First-principles data

Calculations on the Sb_Ge–V_Ge center in rutile germania (space group No. 136) (charge -2, spin 1/2, about C1 symmetry, nucleus: Ge with 6 O at 1.85 to 1.91 Å, 1.91 Å from the atom with the most spin) with r2SCAN on HSE06 geometries (remark: the isotropic part lacks core polarization) yield an isotropic ⁷³Ge hyperfine coupling a of 11.6 MHz and an axial ⁷³Ge hyperfine coupling b (A∥ = a + 2b) of -0.25 MHz.